hybrid DFT (HSE06) gives the silver aluminum boride Ag₃AlB₈ [P6/mmm] (constrained to the Mg₃AlB₈ lattice) an electronic density of states near the Fermi level (within about 0.4 eV) of 0.173 states/eV per atom.

optB88-vdW predicts that InGa₂PSb₂ [Cm] has an electronic density of states near the Fermi level (within about 0.4 eV) of 0.106 states/eV per atom.

MS-PBEl predicts that W₂Mo₂Si₇Ge [I4mm] has an electronic density of states near the Fermi level (within about 0.4 eV) of 0.123 states/eV per atom.

hybrid DFT (HSE06) gives the tantalum tungsten tin sulfide Ta₂WSnS₈ [P3m1] (constrained to the Ta₂WSnSe₈ lattice) an electronic density of states near the Fermi level (within about 0.4 eV) of 0.313 states/eV per atom.

DFT (r2SCAN) predicts that WZnAl2 [Fmmm] has an electronic density of states near the Fermi level (within about 0.4 eV) of 0.079 states/eV per atom.

DFT-PBEsol predicts that Ni2CuAl [Fmmm] has an electronic density of states near the Fermi level (within about 0.4 eV) of 0.404 states/eV per atom.

WC predicts that the tantalum titanium carbide TaTiC₂ [P6̄m2] has an electronic density of states near the Fermi level (within about 0.4 eV) of 0.319 states/eV per atom.

SOGGA gives the Li-Ca-Ru-Ga compound LiCaRuGa₃ [R3m] an electronic density of states near the Fermi level (within about 0.4 eV) of 0.506 states/eV per atom and an excess enthalpy over a mechanical mixture of R3̄m Ca₂RuGa₃ and R3̄m Li₂RuGa₃ of -1.466 meV per atom.